DFT results

C dangling bond (backed by three C) near the SiO2/diamond(111) interface, 0.9 Å into the diamond from interface 2 by HSE06 (remark: one site in one model; shallow levels aren't counted) → stable charge with the Fermi level at the VBM of diamond 0.00 e, stable charge with the Fermi level at the CBM of diamond -1 e